When CdIn4SSb4 [No. 160] is calculated with DFT (PBEsol), the volume is 32.8 Å³/atom.
When CrHfN3W [No. 156] is calculated with r²SCAN+rVV10, the density of states within about 0.2 eV of the Fermi level is 0.424 states/eV per atom.
When CuGaS2 (copper gallium disulfide) [No. 166] is calculated with HSE06 hybrid DFT, the theoretical band gap is 1.60 eV. As measured, CuGaS2 (I-42d) has a band gap of 2.33 eV.
When AuInNiSn [No. 156] (under biaxial strain of -0.75% in the (11-20) plane) is calculated with r2SCAN meta-GGA, the electron-phonon coupling constant λ is 0.399 and the electrons' mean free path at 300 K is 11.95 nm.
When Au2Sb [Fm-3m] is calculated with HSE06 hybrid DFT, the volume is 22.9 Å³/atom.
We ran r2SCAN meta-GGA on LuO4Y [No. 12] (remark: doubtful) and found that its electron effective mass is 5.35 m_e.
We ran r²SCAN+rVV10+SOC on HfMn3Ti2V6 [No. 71] and found that its density of states within about 0.4 eV of the Fermi level is 0.976 states/eV per atom.
When anti-Ruddlesden–Popper Bi2Ca4O (under +1.5% shear between [100] and [001]) is calculated with r2SCAN meta-GGA, the mean distance to the nearest neighbour is 2.711 Å, the shortest distance from Bi to its first shell of neighbours is 3.243 Å and the longest distance from Bi to its first shell of neighbours is 3.373 Å.
We ran r²SCAN+D3(BJ)-ATM on La2YF3Br6 [C2/m] and found that its mean electronic relative permittivity is 3.041 and its long-wavelength refractive index (mean over directions) is 1.744.
When O1-NiO2 [P-3m1] is calculated with r²SCAN+D3(BJ) (remark: without LO-TO splitting), the highest zone-center phonon is 683 cm-1.
We ran DFT (PBEsol) on InLiPtZr [No. 216] (under biaxial strain of -1% in the (001) plane) and found that its theoretical smallest direct gap is 1.588 eV.
We ran r2SCAN meta-GGA on AgInTiZn [No. 99] and found that its volume is 17.3 Å³/atom.